First-principles data

Within rev-vdW-DF2, an ordered monolayer of the thiol C12H26S (R-SH → RS* + H*, R = dodecyl, H* on a surface anion) on bare tetragonal SrTiO3(001), TiO2-ended (areal density 3.3 nm⁻², 1-molecule supercell) is found to have a N$_{gauche}$ in the tails of 0 per cell, a mean count of surface attachment bonds of 1 per molecule and a S_ads–Ti_surf bond distance of 2.35 Å.

a (110) superlattice of perovskite SrTiO3 and SrZrO3 (1 and 3 cation planes in turn, stress-free, space group P21, pseudocubic axes a ≤ b) was studied in DFT-PBEsol (remark: the same calculation in r2SCAN+rVV10 missed its lab check; the cell is polar, so this may be a frozen ferroelectric's response; omits the quantum motion that keeps real SrTiO3 non-polar), where its soft phonon frequency for polarization along a equals 195 cm-1, its soft phonon frequency for polarization along b equals 137 cm-1, its soft TO mode frequency for E ∥ c equals 136 cm-1, its relative contribution of the soft mode to the lattice dielectric constant along a equals 0.34, its relative weight of the soft mode in the phonon part of the permittivity (E ∥ b) equals 0.14 and its c-axis soft-mode contribution normalized to the c-axis ionic dielectric constant equals 0.12.

ZrO$_{2}$:La,Mo (12.5 and 6.25 cat%, respectively) in the monoclinic P21/c phase (relaxed lattice parameters and positions (zero stress), one Zr$_{26}$La$_{4}$Mo$_{2}$O$_{64}$ SQS, no configurational averaging) was studied in DFT-r2SCAN (remark: not checked against measurements; the monoclinic phase is strongly distorted), where its energy relative to the polar orthorhombic Pca2_1 phase equals -32.7 meV per formula unit.

gaseous NiBr(NH2) (name: amidobromonickel) was studied in binary-encounter-Bethe (BEB) theory on G0W0 levels//ωB97X-D3(BJ) (remark: not checked against measurements), where its maximum total ionisation cross section by electron impact equals 10.2 Å² and its electron energy at the ionization cross section maximum equals 81 eV.

Within DD-PBE0 on HSE06 geometries, Be on C's site next to N on C's site in C [Fd-3m] (charge 0, spin 1/2, about Cs symmetry, nucleus: C with 4 C at 1.53 to 1.56 Å, 2.42 Å from the atom with the most spin, mean of 2 alike) is found to have an isotropic HFCC for ¹³C of 18.5 MHz, a dipolar ¹³C hyperfine coupling constant T (A∥ = a$_{iso}$ + 2T) of 5.17 MHz and a net unpaired spin inside the atomic Voronoi polyhedron of 0.036 electrons.

A nickel-on-yttrium substitution in cubic yttria (6-fold O-coordinated Y site, mean distance 2.28 Å, total magnetic moment 2 μB for q = -1 and 1 μB for q = -2, metastable configuration for q = -2) was studied in DD-r²SCAN (remark: one vibration describes it poorly; the host also self-traps holes; such values missed their lab check), where its free-to-bound emission linewidth at 0 K (hole capture in charge state -2) equals 0.47 eV.

Within r²SCAN ΔSCF on r²SCAN+rVV10 geometries, a C atom (in C5HCuF6O2; bonded to O and 2 C; one of 2 alike) of the adsorbed product of the step O-H* + Cu(hfac)2 → O-Cu(hfac)* + Hhfac on (101) surface of α-cristobalite SiO$_{2}$ with a single-silanol density of 4.9 nm⁻² (adsorption density 0.61 nm⁻²) (remark: not checked against measurements; the product may have lower forms; less sure, as electrons probably drifted into a level that the hole pulls down) is found to have a ΔBE(C 1s) vs. gas-phase CH$_{4}$ (reference C bonded to 4 H) of 2.91 eV and a final-state term of ΔBE(C 1s) vs. gas-phase CH$_{4}$ (reference C bonded to 4 H) of -2.17 eV.

the sublimation 1/2 In2(dmae)2(Me)4(s) → InC6H16NO(g) (molecular crystal, space group Pna21) was studied in rev-vdW-DF2 (remark: this method missed its lab check on differences between like compounds; this functional's sublimation energies depend on the pseudopotentials), where its energy of sublimation in the static-lattice approximation equals 129.2 kJ mol⁻¹ and its subl. enthalpy (298 K) equals 123.8 kJ mol⁻¹.